Calculations on the (010) surface of FeB-type TiSi [Pnma] (3.6 Å film) with GGA-PBEsol yield a DOS near E_F (about ±0.2 eV) of 0.868 states/eV per atom. Calculations on a (11-20)-oriented surface of PdIr [R-3m] (5.4 Å film) with GGA-PBEsol yield a DOS near E_F (about ±0.2 eV) of 1.615 states/eV per atom.